Computed values

With r2SCAN on HSE06 geometries, we obtain for Mn on Ga's site next to interstitial F in wurtzite GaN [P63mc] (charge -1, spin 2, about Cs symmetry, nucleus: Ga with 4 N at 1.89 to 1.96 Å, 3.22 Å from the atom with the most spin, mean of 2 alike) a ⁶⁹Ga quadrupole coupling constant of -13.0 MHz and a net unpaired spin inside the atomic Voronoi polyhedron of 0.009 electrons.